First-principles data

r²SCAN on HSE06 geometries run on beta-gallium(III) oxide (C2/m, #12), point defect V_Ga, charge +1, spin 1, on the Ga site with 4 O at a mean 1.84 Å, about C1 symmetry, nucleus: O with 1 O at 1.31 Å and 1 Ga at 1.99 Å, 5.6 Å from the atom with the most spin (remark: a lower, rearranged state exists; the state is in doubt; in a test radical the isotropic part was over 25% off the all-electron value) finished: isotropic hyperfine parameter a for ¹⁷O = -28.4 MHz, electron–nuclear dipolar coupling constant T for ¹⁷O (A∥ = A_iso + 2T) = -34.4 MHz
PBE0-D3(BJ) run on the gas-phase reaction SiF3(NH2) → SiF2(NH2) + F finished: ΔH_diss(298 K) of the bond = 655.0 kJ/mol, ΔS_rxn at 298 K and 1 bar = 142 J/(mol K)
DFT (PBEsol) run on HfO2, tetragonal, S.G. P42/nmc, cation sites 3.12% Sc and 3.12% Nb, 0 GPa, Hf30ScNbO64 quasirandom supercell, single configuration (remark: the same calculation in r2SCAN+rVV10 missed its lab check) finished: total energy relative to the ferroelectric orthorhombic phase (Pca21) = 69.7 meV per formula unit
r2SCAN meta-GGA run on hexagonal Pd2Ge, r²SCAN geometry finished: (ρ₀λ)_a, constant mean free path = 19.9 ×10⁻¹⁶ Ω m², ρ₀λ product along c (constant mean free path approximation) = 13.4 ×10⁻¹⁶ Ω m², resistivity scaling figure of merit ρλ (constant-λ approximation, from orientation-averaged σ) = 17.1 ×10⁻¹⁶ Ω m²